Simulation summary

TaNbO<sub>5</sub> [C2/m] / optB86b-vdW (remark: doubtful: it includes the strain energy of another functional's geometry) / excess enthalpy over a mechanical mixture of Cmmm Ta<sub>2</sub>O<sub>5</sub> and Cmmm Nb<sub>2</sub>O<sub>5</sub>: -0.051 meV atom⁻¹